amorphous In-Ga-Zn oxide (In:Ga:Zn = 3:1:2), O atom (neighbours Zn at 1.83 Å (which has 3 O), Ga at 1.93 Å (5 O), In at 2.07 Å (5 O); 2.55 Å from the defect) at interstitial H (charge -1; as H on metal; nearest metals Zn at 1.7 Å, Ga at 1.8 Å, In at 2.6 Å, Ga at 3.2 Å and Zn at 3.2 Å) by HSE06 ΔSCF on r2SCAN geometries (remark: not checked against measurements; a learned potential made the glass; usually not the lowest form at this charge; without the cell's charged background, about 0.2 eV higher per unit of positive charge) -> O 1s core-level binding energy shift relative to the O average in the defect-free film -0.70 eV